At the r2SCAN meta-GGA level, the (11-1) facet of orthorhombic TeSeO4 in Ima2 shows a specific surface energy of 0.4 J/m2.